{"compound": "tetragonal HfZr3Zn2", "space_group": "P4/mmm, No. 123", "method": "r²SCAN", "real relative permittivity (n² − k²) at 633 nm": -3.9, "imaginary part of the dielectric constant at a wavelength of 633 nm": 21}